Computed values

formula & space group & system & functional & remark & result \\
\hline
PtRh$_{3}$Y$_{4}$ & P4/mmm, no. 123 & - & DFT-PBEsol & - & density of states within about 0.4 eV of the Fermi level 0.488 states/eV per atom \\
Nb5PdSe8 & P1 & close pair & HISS & - & density of states within about 0.4 eV of the Fermi level 0.291 states/eV per atom \\
ScYZn$_{6}$ & P4/mmm, no. 123 & $\mathrm{Hg_{Zn}}$ defect (next to 8 Zn), 1/24 substitution & DFT-PBEsol & - & density of states within about 0.4 eV of the Fermi level 0.301 states/eV per atom \\
Nb$_{3}$Ru$_{5}$Ta$_{2}$ & P2/m, no. 10 & - & r2SCAN+SOC & - & density of states within about 0.4 eV of the Fermi level 0.558 states/eV per atom \\
CuNb2Se6 & - & S substituting for Se (site 2 of 3) in a sheet, 1 in 18 & DFT (r2SCAN) & - & density of states within about 0.4 eV of the Fermi level 0.347 states/eV per atom \\
C$_{7}$Nb$_{3}$Ta$_{4}$ & R$\bar{3}$m, no. 166 & - & DFT (r2SCAN) & - & density of states within about 0.4 eV of the Fermi level 0.327 states/eV per atom \\
NbW$_{3}$ & P4$_{2}$/mmc, no. 131 & $\mathrm{W_{Nb}}$ (q = 0) defect, 32-atom supercell & r2SCAN+D3(BJ) & - & density of states within about 0.4 eV of the Fermi level 0.584 states/eV per atom \\
Ti3TaC2 & P63/mmc & F substituting for C, 1 in 16 & r2SCAN+SOC & - & density of states within about 0.4 eV of the Fermi level 0.607 states/eV per atom \\
CoCu2Al3 & P3m1 & neutral C interstitial, 54-atom cell & DFT-PBEsol & - & density of states within about 0.4 eV of the Fermi level 0.471 states/eV per atom; spin polarisation near the Fermi level -10.43 %; net spin moment of the cell 3.634 μB; largest spin moment on one atom 0.562 μB \\
Ga$_{4}$Mn & R$\bar{3}$m, no. 166 & $\mathrm{Al_{Ga}}$ defect, 1/24 substitution & DFT-PBEsol & - & density of states within about 0.4 eV of the Fermi level 0.398 states/eV per atom; net spin moment of the cell 0.000 μB; largest spin moment on one atom 1.083 μB \\
cubic perovskite SrFeO3 & Pm-3m & Hf substituting for Fe, 1 in 7 & WC & - & density of states within about 0.4 eV of the Fermi level 0.201 states/eV per atom; spin polarisation near the Fermi level -28.45 %; net spin moment of the cell 21.6 μB; largest spin moment on one atom 2.962 μB \\
Sc3Pd12Sn & P4/mmm & neutral Sc vacancy (site 2 of 2), 32-atom cell & DFT (r2SCAN) & - & density of states within about 0.4 eV of the Fermi level 0.675 states/eV per atom \\
Al$_{2}$C$_{3}$Ti$_{5}$ MAX phase & - & $\mathrm{N_{C}}$ defect (site 2 of 2), x_N = 11.1% & optB88-vdW & - & density of states within about 0.4 eV of the Fermi level 0.361 states/eV per atom \\
PrNi4Cd & F-43m & Hg substituting for Cd, 1 in 4 & DFT (r2SCAN) & doubtful: the cells may be in different spin or electronic states, so their differences needn't come from the stated change & density of states within about 0.4 eV of the Fermi level 1.045 states/eV per atom; spin polarisation near the Fermi level 61.51 %; net spin moment of the cell 4.702 μB \\
W4Mo3 & R3m & neutral W vacancy (next to 1 Mo and 7 W), 28-atom cell & r2SCAN+SOC & - & density of states within about 0.4 eV of the Fermi level 0.495 states/eV per atom \\
Rh8Pd & I4/mmm & neutral Rh vacancy (next to 1 Pd and 11 Rh), 27-atom cell & DFT-PBEsol & - & density of states within about 0.4 eV of the Fermi level 1.468 states/eV per atom \\
Al$_{2}$Cu$_{2}$NiPtTi$_{2}$ & P$\bar{4}$m2, no. 115 & - & hybrid DFT (HSE06) & - & density of states within about 0.4 eV of the Fermi level 0.328 states/eV per atom \\
Ge15C & P1 & - & DFT (LDA) & - & density of states within about 0.4 eV of the Fermi level 0.082 states/eV per atom \\
Sc2CS & R-3m & neutral C vacancy, 28-atom cell & DFT (LDA) & - & density of states within about 0.4 eV of the Fermi level 0.226 states/eV per atom \\
TiPd2 & I4/mmm & In substituting for Pd, 1 in 18 & r2SCAN+rVV10+SOC & - & density of states within about 0.4 eV of the Fermi level 0.526 states/eV per atom \\
Pt$_{3}$Rh & P4/mmm, no. 123 & ε$_{biaxial}$ = +2.4%, strain plane (001) & DFT-PBEsol & - & density of states within about 0.4 eV of the Fermi level 1.603 states/eV per atom \\
AsTeY & P4/nmm, no. 129 & $\mathrm{V_{As}}$ (q = 0) defect, 48-atom supercell & DFT (r2SCAN) & - & density of states within about 0.4 eV of the Fermi level 0.330 states/eV per atom \\
NbPbSn & Cc, no. 9 & - & optB88-vdW & - & density of states within about 0.4 eV of the Fermi level 0.568 states/eV per atom \\
Pd2SnSe3 & P-3m1 & - & HISS & - & density of states within about 0.4 eV of the Fermi level 0.412 states/eV per atom \\